First-principles data

r²SCAN gives P at a vacancy trap on the Ta sublattice of Ta2N (tantalum heminitride) (#162) (P next to 5 Ta and 1 N, host N displaced off the lattice sites) a ħω_min of the three P normal modes (frozen host) of 30 meV, a P vibrational energy ħω (middle of three modes, frozen host lattice) of 54 meV and a highest of the three localised-mode energies of phosphorus (frozen host) of 59 meV.
r²SCAN gives P at a vacancy trap on the N sublattice of Ti2N (dititanium nitride) (#136) (P next to 6 Ti) a ħω_min of the three P normal modes (frozen host) of 49 meV, a P vibrational energy ħω (middle of three modes, frozen host lattice) of 60 meV and a highest of the three localised-mode energies of phosphorus (frozen host) of 62 meV.
r²SCAN gives diffusion of interstitial phosphorus in IrO2 (iridium dioxide) (#136) (at the highest saddle for diffusion along [001], P next to 4 O and 4 Ir) a ħω_min of the three P normal modes (frozen host) of 26 meV, a P vibrational energy ħω (middle of three modes, frozen host lattice) of 26 meV and a highest of the three localised-mode energies of phosphorus (frozen host) of 26 meV.